Simulation summary

HISS + one-dimensional multiphonon theory with HSE06 coupling gives a Li-on-Hf substitution (LiHf) in monoclinic hafnium oxide (P21/c) (net spin 0 μB at charge -1 and 1 μB at charge -2, in a metastable form at charge -2) (remark: one charge is never the lowest (negative U); one vibration describes it poorly; from an extrapolated curve; such values missed their lab check badly, and real capture can be far faster) an electron trapping cross-section at 300 K, direct multiphonon mechanism, trap charge -1 before capture of 1.1e-18 cm².